vdW bilayer of In2S3 with α-In2Se3-type layers stacked AbBcA BaCcB and their four-coordinate sides pointing away from each other, under a normal load of 2 GPa, stacking sequence read from the bottom, uppercase = anion by HSE06 on r2SCAN+rVV10 geometries (remark: not checked against measurements; a layer's own planes slip at some shifts, so it may keep its form only by symmetry) => V_top − V_bottom (mean electrostatic potential at each layer's atoms) -9.4 mV